When Eu2Zn2GeSn (P-6m2, hexagonal) is calculated with GGA-PBEsol, the bulk modulus is 51 GPa.
When Hf4TaN4 (I4/m, tetragonal) is calculated with HISS, the computed band gap is 0.00 eV.
We ran HSE06+D3 on C7H5NO5 (P-1, triclinic) (-1.6% isotropic strain within the (100) plane) and found that its computed smallest direct gap is 3.635 eV, its energy relative to the unstrained cell is 0.555 meV/atom and its mean in-plane stress, positive in tension is -0.384 GPa.
When PbMn2Cl6 (P-31m) (-2% uniaxial strain along [0001]) is calculated with r²SCAN, the largest spin moment on one atom is 4.527 μB, the energy relative to the unstrained cell is 0.955 meV/atom and the uniaxial stress, positive in tension is -0.588 GPa.